First-principles data

compound; space group; case; functional; remark; result
MgS₂ (magnesium sulfide); R-3m, no. 166; +3% shear strain between [0001] and [1-100]; HSE06@PBE; -; theoretical minimum direct energy gap 2.146 eV
MoWS₂Se₂; P3m1, no. 156; +2% biaxial strain in the (0001) plane, other dimensions held; PET-OMat-S+D3(BJ) (machine-learned potential); without LO-TO splitting; highest optical phonon frequency at Γ 433 cm⁻¹
ordered W₀.₇₅Mo₀.₂₅Te₂; Pmm2, no. 25; -; LDA; doubtful: it includes the strain energy of another functional's geometry; ΔEf -0.09 eV/atom
TiGeO4; Cmmm; -; PBEsol; -; Debye temperature from elastic constants 752.4 K
ordered Hf₀.₅Ti₀.₅Si₂; Amm2, no. 38; -1% biaxial strain in the (010) plane; PBE; -; "electronic DOS in a window of about ±0.2 eV centered on the Fermi energy 0.242 states/eV per atom; strain energy per atom 2.508 meV/atom; mean in-plane normal stress in the tension-positive convention -2.479 GPa"
ordered Sb₂Se₀.₇₅Te₀.₂₅; P3m1, no. 156; -3.6% biaxial strain in the (0001) plane; PET-OMat-S (machine-learned potential); doubtful: it relaxed to a cell whose proportions differ from the given one's by over 8%; "strain energy per atom 16.95 meV/atom; mean in-plane normal stress in the tension-positive convention -2.436 GPa"
M'-type TaYO₄; -; +1% uniaxial strain along [010]; PBE; -; "largest O–ligand distance in the first coordination shell 2.001 angstrom; mean strain normal to the load axis -0.185 %"
GeAsSe; -; isolated sheet, +1% biaxial strain in its plane; PBEsol; -; electron affinity χ 3.85 eV